Calculated properties

Rb3AuSn4(100) (space group Pmmn, No. 59), film thickness 17.7 Å | hybrid DFT (HSE06) | surface energy γ: 0.2 J/m^2
Ga2Al2NP3(010) (space group Cm, No. 8), film thickness 9.1 Å | hybrid DFT (HSE06) | surface energy γ: 0.7 J/m^2
KCNSe(010) (space group P2_1/c, No. 14), film thickness 11.2 Å | PET-MAD-S 1.6 (machine-learned potential) | surface energy γ: 0.2 J/m^2
Ga2SbS4(100) (space group I4/m, No. 87), film thickness 7.2 Å | DFT (PBEsol) | surface energy γ: 0.2 J/m^2
ZrNiGe(100) (space group P4/nmm, No. 129), film thickness 13.3 Å | DFT (PBEsol) | surface energy γ: 2.3 J/m^2
Hf2CoCuGe2(11-20) (space group P3m1, No. 156), film thickness 8.1 Å | DFT (PBEsol) | surface energy γ: 2.2 J/m^2
Ba2O (space group P4/nmm), (100) surface, 5.1 Å film | AM05 (remark: doubtful: it includes the strain energy of another functional's geometry) | surface energy γ: 0.3 J/m^2
NaAcPo2(11-20) (space group R-3m, No. 166), film thickness 7.2 Å | DFT (PBEsol) | surface energy γ: 0.6 J/m^2
Ba3CuIn(110) (space group C2/m, No. 12), film thickness 8.4 Å | PET-OMAD-S (machine-learned potential) | surface energy γ: 0.2 J/m^2
Ti2VC (space group P63/mmc), (11-20) surface, 5.9 Å film | AM05 (remark: doubtful: it includes the strain energy of another functional's geometry) | surface energy γ: 2.5 J/m^2
FeIr2Pt(100) (space group I-4m2, No. 119), film thickness 7.6 Å | DFT (r2SCAN) (remark: doubtful: it includes the strain energy of another functional's geometry) | surface energy γ: 2.6 J/m^2
InGa2Sb3(110) (space group Cmc2_1, No. 36), film thickness 8.6 Å | DFT (PBEsol) | surface energy γ: 0.4 J/m^2
tin sesquiselenide (Sn2Se3) (space group R-3c, No. 167), (0001) face, film thickness 13.0 Å | DFT (PBEsol) | surface energy γ: 0.1 J/m^2
K2CuIrH6(11-20) (space group P-3m1, No. 164), film thickness 11.3 Å | vdW-DF3-opt1 (remark: doubtful: it includes the strain energy of another functional's geometry) | surface energy γ: 0.4 J/m^2
RhPt (space group I41/amd), (110) surface, 9.5 Å film | DFT (PBEsol) | surface energy γ: 2.6 J/m^2
Sc3RuCo2Sn3(10-10) (space group P-62m, No. 189), film thickness 19.2 Å | DFT (PBEsol) | surface energy γ: 1.6 J/m^2
lithium monophosphide (LiP) (space group P2_1/c, No. 14), (010) face, film thickness 4.9 Å | DFT-LDA (remark: doubtful: it includes the strain energy of another functional's geometry) | surface energy γ: 0.7 J/m^2
Fe5WSi4(110) (space group P4/mmm, No. 123), film thickness 5.8 Å | MACE-MPA-0 (machine-learned potential) | surface energy γ: 2.1 J/m^2
ordered GaAs0.5Sb0.5(100) (space group P2_1, No. 4), film thickness 11.4 Å | r2SCAN+D3(BJ) | surface energy γ: 0.4 J/m^2
ZrBi (space group P213), (001) surface, 8.6 Å film | PET-OMAD-S (machine-learned potential) | surface energy γ: 1.0 J/m^2
CaZr4Zn5(110) (space group P4/mmm, No. 123), film thickness 4.7 Å | vdW-DF-C09 (remark: doubtful: it includes the strain energy of another functional's geometry) | surface energy γ: 1.9 J/m^2
In3Ga2Sn2 (space group C2/m), (110) surface, 9.1 Å film | DFT (PBEsol) | surface energy γ: 0.5 J/m^2
Co2Si3(0001) (space group P-3m1, No. 164), film thickness 13.9 Å | DFT (PBEsol) | surface energy γ: 1.7 J/m^2
zinc orthostannate (Zn2SnO4) (space group Cmmm, No. 65), (110) face, film thickness 14.4 Å | SCAN+rVV10 (remark: doubtful: it includes the strain energy of another functional's geometry) | surface energy γ: 0.7 J/m^2
fcc elemental silver(311), film thickness 9.8 Å | PET-MAD-S 1.6 (machine-learned potential) | surface energy γ: 1.1 J/m^2; vs experiment: Ag (Fm-3m): mean surface energy 1.14 J/m²
AgInHfS3(110) (space group Cmcm, No. 63), film thickness 10.5 Å | DFT (PBEsol) | surface energy γ: 0.5 J/m^2
LiAuH2 (space group R-3m), (10-10) surface, 9.1 Å film | sX-LDA (remark: doubtful: it includes the strain energy of another functional's geometry) | surface energy γ: 0.6 J/m^2
FeAuSb4(010) (space group P2_1/c, No. 14), film thickness 12.8 Å | DFT (PBEsol) | surface energy γ: 0.7 J/m^2
La2Rh(11-20) (space group R-3m, No. 166), film thickness 4.2 Å | DFT (r2SCAN) | surface energy γ: 1.0 J/m^2
Pt4CuGa(110) (space group C2/m, No. 12), film thickness 10.8 Å | DFT (r2SCAN) | surface energy γ: 1.8 J/m^2
WPtNi2 (space group I-4m2), (100) surface, 5.5 Å film | EAM (force field) | surface energy γ: 2.2 J/m^2
La3Ir (space group Pnma), (100) surface, 3.7 Å film | DFT (r2SCAN) | surface energy γ: 1.0 J/m^2